First-principles data

Am2Sn2O7 (space group Fd-3m) was studied in DFT-r2SCAN, where its valence band effective density of states Nv at 300 K equals 1.3e+21 cm⁻³, its energy separation to the next valence band of the same spin equals 0.00 eV and its energy spacing ΔE between the α- and β-spin valence-band tops equals 2.26 eV.
Within r2SCAN+rVV10, EuSn2I6 (space group R-3m) is found to have a number of 5p electrons per iodine atom in filled states of 5.2 and a mean energy of the filled iodine 5p states measured from the valence band edge of -3.79 eV.
Within r2SCAN+U+rVV10, Rb2MnI5 (space group I4mm) is found to have a conduction-band effective mass parallel to the ab plane of 0.48 m_e and an electron mass parallel to the c-axis of 9.3 m_e.
CaLaAgIn (space group F-43m) was studied in DFT-r2SCAN, where its stiffness coefficient c11 equals 58.2 GPa, its stiffness coefficient c12 equals 42.1 GPa and its stiffness coefficient c44 equals 30.9 GPa.
Within DFT-r2SCAN, AgMgRhF6 (space group P-31c) is found to have a hole effective mass in the ab plane of 7.0 m_e and a hole effective mass along c of 3.4 m_e.
Cu3InCr8S16 (space group R3m) was studied in DFT-r2SCAN, where its incompressibility equals 95 GPa.
Within r2SCAN+rVV10, Cs3Hg2PaSe6 (space group C2/m) is found to have a heat of formation of -1.13 eV/atom.
Within r2SCAN + spin-orbit coupling, GaSCl (space group Pmn21) is found to have a valence-band spin splitting of 0.00 meV, a valence-band spin-splitting coefficient α of 0.13 eV Å and an energy separation of the spin-split conduction bands of 0.00 meV.